DFT results

With GGA-PBEsol, we obtain for Ag2AuAsCl6 (space group Fm-3m) a computed energy band gap of 0.00 eV.
Calculations on hexagonal ordered NbS1.5Se0.5 (space group P-6m2) (ordered P3m1 structure with 15% unlike-atom pairs) with LDA (remark: doubtful) yield an average DOS within approximately ±0.4 eV of the Fermi level of 0.696 states/eV per atom.